We ran PBEsol on Li4GeCO6 in C2 (pressurized to 16 GPa) and found that its cell volume per atom is 8.2 Å^3/atom.